chalcopyrite LiInSe2 (I-42d), holes by HSE06 + spin-orbit coupling -> highest power factor over relaxation time (300 K) 8.3 ×10¹⁰ W/(m K² s), highest power factor over relaxation time (600 K) 25 ×10¹⁰ W/(m K² s), highest power factor over relaxation time (900 K) 44 ×10¹⁰ W/(m K² s)